Calculated properties

Within DFT-r2SCAN, La5Pd5Ag2 (C2/m, monoclinic) is found to have a plasma frequency of 2.68 eV, an RMS Fermi velocity of 3.30 ×10⁵ m/s, a resistivity–mean free path product (ρλ) of 24.4 ×10⁻¹⁶ Ω m², a plasma frequency along the direction where it is lowest of 2.13 eV, a max. plasma freq. of 2.95 eV and a resistivity–mean free path product along the best axis of 20.1 ×10⁻¹⁶ Ω m².
LaNi2Ge3 (I4/mmm, tetragonal) was studied in DFT-r2SCAN, where its plasma frequency equals 3.93 eV, its RMS Fermi velocity equals 4.51 ×10⁵ m/s, its resistivity–mean free path product (ρλ) equals 14.9 ×10⁻¹⁶ Ω m², its plasma frequency along the direction where it is lowest equals 2.38 eV, its max. plasma freq. equals 4.51 eV and its resistivity–mean free path product along the best axis equals 11.4 ×10⁻¹⁶ Ω m².
Within DFT-r2SCAN, BaLa2Ni4Ga2 (C2/m, monoclinic) is found to have a plasma frequency of 2.88 eV, an RMS Fermi velocity of 3.11 ×10⁵ m/s, a resistivity–mean free path product (ρλ) of 20.4 ×10⁻¹⁶ Ω m², a plasma frequency along the direction where it is lowest of 2.19 eV, a max. plasma freq. of 3.60 eV and a resistivity–mean free path product along the best axis of 14.8 ×10⁻¹⁶ Ω m².
Within DFT-r2SCAN, SrMgAuGa2 (Imm2, orthorhombic) is found to have a plasma frequency of 5.04 eV, an RMS Fermi velocity of 7.32 ×10⁵ m/s, a resistivity–mean free path product (ρλ) of 15.0 ×10⁻¹⁶ Ω m², a plasma frequency along the direction where it is lowest of 4.51 eV, a max. plasma freq. of 5.70 eV and a resistivity–mean free path product along the best axis of 13.7 ×10⁻¹⁶ Ω m².
LaY2P3 (Immm, orthorhombic) was studied in DFT-r2SCAN, where its plasma frequency equals 1.07 eV, its RMS Fermi velocity equals 4.31 ×10⁵ m/s, its resistivity–mean free path product (ρλ) equals 194 ×10⁻¹⁶ Ω m², its plasma frequency along the direction where it is lowest equals 1.05 eV, its max. plasma freq. equals 1.08 eV and its resistivity–mean free path product along the best axis equals 191 ×10⁻¹⁶ Ω m².
Within DFT-r2SCAN, La3Mg (I4/mmm, tetragonal) is found to have a plasma frequency of 3.34 eV, an RMS Fermi velocity of 3.56 ×10⁵ m/s, a resistivity–mean free path product (ρλ) of 16.5 ×10⁻¹⁶ Ω m², a plasma frequency along the direction where it is lowest of 3.03 eV, a max. plasma freq. of 3.48 eV and a resistivity–mean free path product along the best axis of 15.0 ×10⁻¹⁶ Ω m².
Within DFT-r2SCAN, W2MoNiB3 (Cmcm, orthorhombic) is found to have a plasma frequency of 4.05 eV, an RMS Fermi velocity of 4.71 ×10⁵ m/s, a resistivity–mean free path product (ρλ) of 15.2 ×10⁻¹⁶ Ω m², a plasma frequency along the direction where it is lowest of 3.78 eV, a max. plasma freq. of 4.23 eV and a resistivity–mean free path product along the best axis of 13.8 ×10⁻¹⁶ Ω m².
ZrIr3B2 (P6/mmm, hexagonal) was studied in DFT-r2SCAN, where its plasma frequency equals 4.90 eV, its RMS Fermi velocity equals 5.91 ×10⁵ m/s, its resistivity–mean free path product (ρλ) equals 12.8 ×10⁻¹⁶ Ω m², its plasma frequency along the direction where it is lowest equals 3.42 eV, its max. plasma freq. equals 6.98 eV and its resistivity–mean free path product along the best axis equals 6.54 ×10⁻¹⁶ Ω m².
Within DFT-r2SCAN, ordered Hf0.5Zr2.5Zn2 (P4/mmm, tetragonal) is found to have a plasma frequency of 2.75 eV, an RMS Fermi velocity of 3.15 ×10⁵ m/s, a resistivity–mean free path product (ρλ) of 22.3 ×10⁻¹⁶ Ω m², a plasma frequency along the direction where it is lowest of 1.16 eV, a max. plasma freq. of 3.27 eV and a resistivity–mean free path product along the best axis of 16.2 ×10⁻¹⁶ Ω m².
Within DFT-r2SCAN, IrCu6Zn10 (P-31m) is found to have a plasma frequency of 5.46 eV, an RMS Fermi velocity of 6.97 ×10⁵ m/s, a resistivity–mean free path product (ρλ) of 12.1 ×10⁻¹⁶ Ω m², a plasma frequency along the direction where it is lowest of 5.18 eV, a max. plasma freq. of 5.98 eV and a resistivity–mean free path product along the best axis of 10.1 ×10⁻¹⁶ Ω m².
Ti5Ga (P-62m) was studied in DFT-r2SCAN, where its plasma frequency equals 2.63 eV, its RMS Fermi velocity equals 2.37 ×10⁵ m/s, its resistivity–mean free path product (ρλ) equals 17.4 ×10⁻¹⁶ Ω m², its plasma frequency along the direction where it is lowest equals 2.48 eV, its max. plasma freq. equals 2.92 eV and its resistivity–mean free path product along the best axis equals 15.0 ×10⁻¹⁶ Ω m².
Ba4Pt2Ag5 (P2/m, monoclinic) was studied in DFT-r2SCAN, where its plasma frequency equals 2.73 eV, its RMS Fermi velocity equals 5.25 ×10⁵ m/s, its resistivity–mean free path product (ρλ) equals 35.7 ×10⁻¹⁶ Ω m², its plasma frequency along the direction where it is lowest equals 2.58 eV, its max. plasma freq. equals 2.90 eV and its resistivity–mean free path product along the best axis equals 31.3 ×10⁻¹⁶ Ω m².